Simulation summary

| crystal | symmetry | system | theory | result |
|---|---|---|---|---|
| alpha-lithium orthoborate | - | point defect H(i), in the growth that favours it most | r²SCAN with HSE06 band edges | defect formation energy ΔHD,q (q = +1, EF = EV) -1.35 eV; defect formation energy ΔHD,q (q = 0, EF = EV) 3.59 eV; defect formation energy ΔHD,q (q = -1, EF = EV) 6.62 eV |
| Fe0.5Al0.5BO3 | R-3c, #167 | random solid solution | r²SCAN+U | volume per atom 8 Å^3/atom |